First-principles data

Crystal	Case	Theory	Ga–N distance to the leaving group [Å]	Absolute value of the imaginary frequency [1/cm]	Forming Ga–F bond distance [Å]	Angle between the forming bond and the leaving-group bond [deg]
first transition state for Ga–N bond cleavage in GaCl₂(H₂O)-NHGa(OH)₂(H₂O) (GaN cluster model) by HF in water	3 further explicit waters, etchant at 1 mol/L, a path on which the metal first binds the new group; at this point: Ga-F forms	B3LYP-D4/C-PCM	1.985	92	2.462	82